First-principles data

We ran DFT-HSE06 on MnGeO4 (I41md) and found that its mean altermagnetic spin-splitting energy calculated with the HSE06 hybrid functional is 0.047 eV.
We ran a study of an altermagnet's splitting in HSE06 (with r²SCAN+U's k-mesh correction) on CrSbO<sub>4</sub> (I4<sub>1</sub>md) (remark: from a coarse k-mesh) and found that its mean altermagnetic spin-splitting energy calculated with the HSE06 hybrid functional is 0.082 eV.
When CuCrS2 (P63mc) is calculated with a study of an altermagnet's splitting in HSE06 (with r²SCAN's k-mesh correction) (remark: from a coarse k-mesh), the mean altermagnetic spin-splitting energy calculated with the HSE06 hybrid functional is 0.019 eV.
We ran DFT-HSE06 on BaMnO2 (Pna21) and found that its mean altermagnetic spin-splitting energy calculated with the HSE06 hybrid functional is 0.012 eV.
We ran a test of r²SCAN+U's magnetic order (no splitting calculated) on LiNi5CoO8 (Immm) (remark: not an altermagnet) and found that its mean altermagnetic spin-splitting energy calculated with the HSE06 hybrid functional is 0.000 eV.
When TiTcO<sub>4</sub> (titanium technetium oxide) (I4<sub>1</sub>md) is calculated with DFT-HSE06, the mean altermagnetic spin-splitting energy calculated with the HSE06 hybrid functional is 0.163 eV.
We ran DFT-HSE06 on K2CuCl4 (P42/mnm) and found that its mean altermagnetic spin-splitting energy calculated with the HSE06 hybrid functional is 0.020 eV.
When NiAs-type VTe (P6<sub>3</sub>/mmc) is calculated with DFT-HSE06, the mean altermagnetic spin-splitting energy calculated with the HSE06 hybrid functional is 0.116 eV.